Compound  Space group  System  Theory  Remark  Result
reaction SiH<sub>3</sub>N(CH<sub>3</sub>)<sub>2</sub>* → N(CH<sub>3</sub>)<sub>2</sub>* + SiH<sub>3</sub>* on Si-terminated NiSi<sub>2</sub>(111) precovered with 5.2 CH<sub>2</sub>CHCH<sub>2</sub> per nm²  -  1.15 nm² cell  harmonic transition-state theory on rev-vdW-DF2  this method missed its lab check on clean surfaces' barriers; the surface itself rearranges; the layer has a lower arrangement that the search missed; the barrier may be too high, as the path starts above the reactants' lowest state; the search may have missed a lower arrangement of the layer; the path may rise further; only an estimate, as no saddle converged; may be too fast, as any rise to the separated fragments isn't counted  log10 of the rate constant of the forward reaction in s⁻¹ at 200 °C -16.3; log10 of the rate constant of the forward reaction in s⁻¹ at 300 °C -11.7; log10 of the rate constant of the forward reaction in s⁻¹ at 400 °C -8.4
the reaction Rh(hfac)(CO)2* → Rh(CO)2* + hfac* on Rh(211) precovered with 5.6 Al per nm²  -  1.78 nm² cell, hfac: hexafluoroacetylacetonate  rev-vdW-DF2  this method missed its lab check on clean surfaces' barriers; DFT didn't follow the whole path  apparent activation barrier, referenced to the gas-phase reactant -3.46 eV
gaseous BN  -  name: boron mononitride  G0W0@ωB97X-D3(BJ)//ωB97X-D3(BJ)  not checked against measurements  binding energy of occupied level 1 counted down from the HOMO, degenerate levels counted once 11.6 eV; binding energy of occupied level 2 counted down from the HOMO, degenerate levels counted once 12.3 eV; binding energy of occupied level 3 counted down from the HOMO, degenerate levels counted once 12.4 eV; binding energy of occupied level 4 counted down from the HOMO, degenerate levels counted once 13.0 eV; binding energy of occupied level 5 counted down from the HOMO, degenerate levels counted once 13.5 eV; binding energy of occupied level 6 counted down from the HOMO, degenerate levels counted once 14.7 eV
silicon carbodiimide nitride  Aea2, #41  Sr<sub>C</sub>  DFT-r2SCAN  this charge state isn't settled  nearest-neighbor Sr-N distance (charge state +1) 2.40 angstrom; off-centre displacement of the Sr atom at charge +1 2.52 angstrom; nearest-neighbor Sr-N distance (charge state 0) 2.36 angstrom; off-centre displacement of the Sr atom at charge 0 2.39 angstrom; nearest-neighbor Sr-N distance (charge state -1) 2.35 angstrom; off-centre displacement of the Sr atom at charge -1 1.96 angstrom
ordered Hf<sub>0.5</sub>Zr<sub>0.5</sub>O<sub>2</sub>  Pc, #7  S<sub>O</sub>, polar orthorhombic phase, Hf and Zr in alternate (001) planes, charge -1, spin 1/2, on the O site with 1 Hf and 2 Zr at a mean 2.11 Å, about C1 symmetry, nucleus: Hf with 7 O at 2.06 to 2.24 Å, 3.29 Å from the atom with the most spin  DFT-HSE06  hardly checked against measurements for such a metal; the isotropic part lacks core polarization  A<sub>iso</sub>(¹⁷⁷Hf) 15.9 MHz; dipolar ¹⁷⁷Hf hyperfine coupling constant T (A∥ = a<sub>iso</sub> + 2T) -0.83 MHz
hafnium dioxide  Pca2<sub>1</sub>, #29  C<sub>O</sub>, charge +1, at a 4-fold site of O, C1 symmetry, atom: the defect's C, with 1 O and 4 Hf as neighbours  DFT-r2SCAN  -  highest local vibrational mode (LVM) frequency with only this atom allowed to move 757 cm-1; second-highest vibrational wavenumber from the single-atom partial Hessian (all other atoms frozen) 636 cm-1; Einstein-oscillator wavenumber ν̃_E for one atom vibrating along its axis of smallest force constant in an otherwise rigid lattice 485 cm-1
first transition state in the aqueous oxidation of the Si-C bond of Si(OH)F2-CH2SiH3 (a cluster model of SiC or SiCO) by H2O2  -  3 further explicit waters, etchant at 1 mol/L, multistep oxidation; at this point: Si-O forms and H transfer  B3LYP-D4/C-PCM  -  interatomic distance r(Si-C) for the bond to the departing group 1.863 angstrom; modulus of the imaginary frequency ω<sub>i</sub> 322 cm-1; interatomic distance r(Si-O) for the developing bond 1.899 angstrom; attack angle relative to the bond to the leaving group 88 deg
sphalerite-type ZnS(110) with a 2:1 mix of molecular and dissociated (SH + H) H<sub>2</sub>S, totaling one molecule per surface Zn  -  band of the skeletal bend at Mo bonded to Cl, two O and S (one mode per cell) at the reacting site after the step S-H* + MoO2Cl2 → S-MoO2Cl* + HCl, 1.2 nm² cell  rev-vdW-DF2  the product may have lower forms  harmonic vibrational wavenumber ν̃ 317 cm-1